Calculated properties

According to optB88-vdW//rev-vdW-DF2, the decomposition of surface-bound O3 to surface-bound O2 and O on Ir(211) already carrying 9.1 O adatoms per nm² (1.09 nm² cell) (remark: the same calculation in rev-vdW-DF2 missed its lab check on clean surfaces' barriers; the layer rearranges into a higher form than its reference, and a lower one may exist; the layer has a lower arrangement that the search missed; the search may have missed a lower arrangement of the layer; no saddle, as the path falls straight to the products) has an E_max(proposed path) − E(separately adsorbed products) of 2.60 eV. At the rev-vdW-DF2 level, the reaction WCl* → W* + Cl* on Si-terminated tetragonal WSi2(112) precovered with 14.5 O per nm² (1.24 nm² cell) (remark: this method missed its lab check on clean surfaces' barriers; the surface itself rearranges; the layer rearranges into a higher form than its reference, and a lower one may exist; an adsorbed state may be short-lived; the layer has a lower arrangement that the search missed; the barrier may be too high, as the path starts above the reactants' lowest state; may include a further rebuilding of the surface; no saddle, and the path may rise further) shows an E_max(proposed path) − E(separately adsorbed products) of 1.94 eV. According to r2SCAN+rVV10//rev-vdW-DF2, Si2H6* dissociation to 2 SiH3* on the Si termination of NbSi2(10-12), precovered with 5.2 I per nm² (1.53 nm² cell) (remark: the same calculation in rev-vdW-DF2 missed its lab check on clean surfaces' barriers; the layer rearranges into a higher form than its reference, and a lower one may exist; an adsorbed state may be short-lived; no saddle, and the path may rise further) has an E_max(proposed path) − E(separately adsorbed products) of 2.77 eV. According to optB88-vdW//rev-vdW-DF2, the surface reaction O2(a) → 2 O(a) on ruthenium (0001) precovered with 1.3 hfac per square nanometre (1.59 nm² cell, hfac: hexafluoroacetylacetonate) (remark: the same calculation in rev-vdW-DF2 missed its lab check on clean surfaces' barriers; no saddle was found on the path) has an E_max(proposed path) − E(separately adsorbed products) of 4.02 eV. At the optB88-vdW//rev-vdW-DF2 level, the reaction N2O* → N2* + O* on Mo(110) precovered with 1.8 CH2CHCHCH2 per nm² (1.12 nm² cell) (remark: the same calculation in rev-vdW-DF2 missed its lab check on clean surfaces' barriers; the layer has a lower arrangement that the search missed; the layer rearranges into a higher form than its reference, and a lower one may exist; no saddle, as the path falls straight to the products; the top lies below the separated reactants or products) shows an E_max(proposed path) − E(separately adsorbed products) of 3.20 eV and a peak energy of the proposed reaction pathway with respect to the gaseous reactant of -3.05 eV. According to RPBE//rev-vdW-DF2, SiH4(ads) → SiH3(ads) + H(ads) on Rh(111) with 1.3 nm⁻² of preadsorbed hexafluoroacetylacetonate (1.57 nm² cell, hfac: hexafluoroacetylacetonate) (remark: no saddle, as the path falls straight to the products; further bonds break past the saddle; the top lies below the separated reactants or products) has an E_max(proposed path) − E(separately adsorbed products) of 2.01 eV and a peak energy of the proposed reaction pathway with respect to the gaseous reactant of 0.03 eV. At the RPBE//rev-vdW-DF2 level, the reaction SiH2I2* → SiH2I* + I* on Si-terminated C54-TiSi2(111) precovered with 3.9 (Cp) per nm² (1.82 nm² cell) (remark: the surface itself rearranges; the layer has a lower arrangement that the search missed; the barrier may be far too high, as the top wasn't joined to the reactant; no saddle, as the path falls straight to the products) shows an E_max(proposed path) − E(separately adsorbed products) of 1.31 eV. According to optB88-vdW//rev-vdW-DF2, the reaction Si2H6* → 2 SiH3* on Si-terminated CoSi2(111) precovered with 2.7 Me-amd per nm² (1.49 nm² cell, Me-amd: N,N'-dimethylacetamidinate) (remark: the same calculation in rev-vdW-DF2 missed its lab check on clean surfaces' barriers; the layer has a lower arrangement that the search missed; the layer rearranges into a lower form than its reference; no saddle, and the path may rise further) has an E_max(proposed path) − E(separately adsorbed products) of 2.54 eV. According to r2SCAN+rVV10//rev-vdW-DF2, the reaction SiH2I2* → SiHI2* + H* on Si-terminated TaSi2(10-12) precovered with 3.9 N(CH3)2 per nm² (1.53 nm² cell) (remark: the same calculation in rev-vdW-DF2 missed its lab check on clean surfaces' barriers; the surface itself rearranges; the layer rearranges into a higher form than its reference, and a lower one may exist; the barrier may be far too high, as the top wasn't joined to the reactant; no saddle, as the path falls straight to the products) has an E_max(proposed path) − E(separately adsorbed products) of 0.67 eV.